Calculated properties

compound & space group & case & method & remark & result \\
\hline
ZrTa$_2$Si$_6$ & #21 & neutral Zr-site vacancy (V$_{Zr}$), 36-atom simulation cell & PBE & - & density of states within about 0.4 eV of the Fermi level 0.292 states/eV per atom \\
HfNiSi2 & Pmn21 & Al substituting for Ni, 25% Al & PBEsol & - & density of states within about 0.4 eV of the Fermi level 0.432 states/eV per atom \\
TiW$_3$Al$_2$C$_2$ & #156 & Ta on the W site (Ta$_{W}$) (site 2 of 3), site fraction 1/12 & r2SCAN & - & density of states within about 0.4 eV of the Fermi level 0.427 states/eV per atom \\
Ti$_2$CoNiSi$_2$ & #31 & - & PBE & - & density of states within about 0.4 eV of the Fermi level 0.714 states/eV per atom \\
WSiC$_2$ & #156 & vanadium on the W site (site 2 of 2), site fraction 1/8 & r2SCAN & doubtful: the cells may differ in a second way, such as a distortion that only some of them made, so their differences needn't come from the stated change & density of states within about 0.4 eV of the Fermi level 0.342 states/eV per atom \\
TaMoSe$_4$ & #187 & - & PBE+D3(BJ) & - & density of states within about 0.4 eV of the Fermi level 0.368 states/eV per atom \\
Sc$_2$CO & #166 & neutral C-site vacancy (V$_{C}$), 28-atom simulation cell & PBEsol & - & density of states within about 0.4 eV of the Fermi level 0.180 states/eV per atom \\
HfZrC2 & R-3m & neutral Hf vacancy, 28-atom cell & r2SCAN & - & density of states within about 0.4 eV of the Fermi level 0.289 states/eV per atom \\
Ti$_3$Ta$_2$Nb$_3$C$_4$ & #156 & Cl on the C site (Cl$_{C}$) (site 1 of 4), x_Cl = 8.33% & PBEsol & - & density of states within about 0.4 eV of the Fermi level 0.644 states/eV per atom \\
rock-salt zirconium nitride & #225 & F on the N site (F$_{N}$), site fraction 1/16 & PBE & - & density of states within about 0.4 eV of the Fermi level 0.333 states/eV per atom \\
MnPtFe$_6$ & #123 & neutral Fe-on-Mn antisite defect (Fe$_{Mn}$), 32-atom simulation cell & PBEsol & doubtful & density of states within about 0.4 eV of the Fermi level 1.259 states/eV per atom; spin polarisation near the Fermi level -4.86 %; net spin moment of the cell 27.29 μB; largest spin moment on one atom 2.160 μB \\
NbW$_2$MoSe$_8$ & #25 & - & LDA & - & density of states within about 0.4 eV of the Fermi level 0.268 states/eV per atom \\
Ti$_4$CN$_3$ & #221 & - & PBE & - & density of states within about 0.4 eV of the Fermi level 0.375 states/eV per atom \\
La$_4$InSnGe$_4$ & #83 & - & r²SCAN+SOC & - & density of states within about 0.4 eV of the Fermi level 0.440 states/eV per atom \\
CuAgCd & #63 & - & PBE+D4 & - & density of states within about 0.4 eV of the Fermi level 0.346 states/eV per atom \\
D023 HfAl3 & I4/mmm & Nb substituting for Hf, 25% Nb & PBEsol & - & density of states within about 0.4 eV of the Fermi level 0.324 states/eV per atom \\